We ran RPBE at r2SCAN's lattice on the carbon-fluorine pair (C_Si–F_i) in Si-I (charge +1, C1 but nearly Cs symmetry, local vibrational mode: the 3rd highest of 4, mainly a stretch of Si-F) and found that its ω_harm (64-site cell, 1 k-point) is 541 1/cm.
When the band of the bend of OH bonded to Hf (one mode per cell) at the reacting site before the step OH* + aniline → NHPh* + H2O on hydroxylated monoclinic HfO2(-111) slab carrying 2.3 bridging and 2.3 terminal OH groups per square nanometer (lateral cell size 1.3 nm²) is calculated with DFT (PBEsol) (remark: such values missed their lab check in r2SCAN+rVV10), the vibrational frequency in the harmonic approximation is 685 1/cm.
When a boron substitutional on silicon (BSi) in β-Si3N4 (charge 0, Cs symmetry, local vibrational mode: the 2nd highest of 2, in a phonon gap) is calculated with r2SCAN meta-GGA (remark: its lab check passed, but had no case like this), the vibrational frequency in the harmonic approximation is 823 1/cm and the ω_harm (84-site cell, 1 k-point) is 818 1/cm.
When a boron interstitial (B_i) in α-quartz SiO2 (space group P3221) (charge +3, C2 symmetry, local vibrational mode: the 4th highest of 4, in a phonon gap) is calculated with r2SCAN meta-GGA (remark: its lab check passed, but had no case like this; may lie within the host's longitudinal optical band), the vibrational frequency in the harmonic approximation is 893 1/cm and the harmonic vibrational frequency with the defect's ¹¹B replaced by ¹⁰B is 912 1/cm.
We ran ωB97X-D3(BJ) on gaseous SnO(OH) (name: hydroxooxotin) and found that its harmonic wave number ν̃ of vibration 1 of 6 in order of increasing energy is 156 1/cm, its harmonic wave number ν̃ of vibration 2 of 6 in order of increasing energy is 414 1/cm, its harmonic wave number ν̃ of vibration 3 of 6 in order of increasing energy is 557 1/cm, its harmonic wave number ν̃ of vibration 4 of 6 in order of increasing energy is 624 1/cm, its harmonic wave number ν̃ of vibration 5 of 6 in order of increasing energy is 756 1/cm and its harmonic wave number ν̃ of vibration 6 of 6 in order of increasing energy is 3877 1/cm.
When the beryllium-hydrogen pair (Be_Ga–H_i) in wurtzite GaN (space group P63mc) (charge 0, C3v symmetry, local vibrational mode: the highest of 5, mainly a stretch of N-H) is calculated with r2SCAN meta-GGA, the vibrational frequency in the harmonic approximation is 3553 1/cm, the ω_harm (defect H → D) is 2587 1/cm and the harmonic wavenumber after ¹⁴N → ¹⁵N isotope substitution at an N site 1.01 Å from the defect H atom is 3546 1/cm.
When gaseous SiH3⁺ (singlet, cation of: silyl radical) is calculated with ωB97X-D3(BJ), the harmonic wave number ν̃ of vibration 1 of 6 in order of increasing energy is 849 1/cm, the harmonic wave number ν̃ of vibration 2 of 6 in order of increasing energy is 951 1/cm, the harmonic wave number ν̃ of vibration 3 of 6 in order of increasing energy is 951 1/cm, the harmonic wave number ν̃ of vibration 4 of 6 in order of increasing energy is 2312 1/cm, the harmonic wave number ν̃ of vibration 5 of 6 in order of increasing energy is 2382 1/cm and the harmonic wave number ν̃ of vibration 6 of 6 in order of increasing energy is 2382 1/cm.
We ran r2SCAN+rVV10 on a loss peak (mostly the O-H stretch of OH bonded to two Al; the lower in wavenumber of 2 such) in the infrared difference spectrum (after less before, reacting groups only, field normal to the surface, 20 cm-1 line width) of the step O-H* + HfI4 → O-HfI3* + HI on OH-terminated α-Al2O3(0001) with 15.3 bridging OH nm⁻² (lateral cell size 1.4 nm²) (remark: such values missed their lab check in r2SCAN+rVV10; the product may have lower forms) and found that its vibrational frequency in the harmonic approximation is 3810 1/cm.
We ran ωB97X-D3(BJ) on gaseous YI3⁺ (doublet, cation of: yttrium triiodide) and found that its harmonic wave number ν̃ of vibration 1 of 6 in order of increasing energy is 31 1/cm, its harmonic wave number ν̃ of vibration 2 of 6 in order of increasing energy is 35 1/cm, its harmonic wave number ν̃ of vibration 3 of 6 in order of increasing energy is 106 1/cm, its harmonic wave number ν̃ of vibration 4 of 6 in order of increasing energy is 178 1/cm, its harmonic wave number ν̃ of vibration 5 of 6 in order of increasing energy is 218 1/cm and its harmonic wave number ν̃ of vibration 6 of 6 in order of increasing energy is 286 1/cm.
When a vacancy of O next to interstitial H in InGaZnO4 (space group P2/m) (Ga and Zn ordered in rows, charge +1, Cs symmetry, local vibrational mode: the 2nd highest of 3) is calculated with PBEsol at r2SCAN's lattice, the ω_harm (84-site cell, 1 k-point) is 854 1/cm.
We ran RPBE at r2SCAN's lattice on the hydrogen-oxygen pair (H_i–O_i) in 4H-SiC (4H polytype, charge +1, Cs symmetry, local vibrational mode: the 2nd highest of 7, a bend or wag of H across its bond to C) and found that its vibrational frequency in the harmonic approximation is 1484 1/cm.
When the band of the Mo-O stretch of O bonded to Mo (one mode per cell) at the reacting site after the step MoOCl4 → MoOCl3* + Cl* on bare Al(111) (1.1 nm² cell) is calculated with r2SCAN+rVV10 (remark: such values missed their lab check in r2SCAN+rVV10; the product may have lower forms), the vibrational frequency in the harmonic approximation is 986 1/cm.
We ran rev-vdW-DF2 on the band of the Al-N stretch of NH2 bonded to Al (mixed with the motion of the slab's own bonds; one mode per cell) at the reacting site after the step N-H* + SiMe3(NMe2) → N-SiMe3* + HNMe2 on AlN(10-10) slab with a single H adsorbed on every top-layer N and a single NH2 on every top-layer Al (lateral cell size 0.9 nm²) (remark: the product may have lower forms) and found that its vibrational frequency in the harmonic approximation is 705 1/cm.
When the band of the umbrella of CH3 bonded to C (mixed with the wag of CH2 bonded to C and N; 3 modes per cell) at the reacting site after the step O-H* + Hf(NEtMe)4 → O-Hf(NEtMe)3* + HNEtMe on Ge(100)-2×1 saturated with one OH and one H per dimer (OH groups aligned on one side of the row) (lateral cell size 1.3 nm²) is calculated with rev-vdW-DF2 (remark: the product may have lower forms), the intensity-weighted mean harmonic frequency is 1350 1/cm.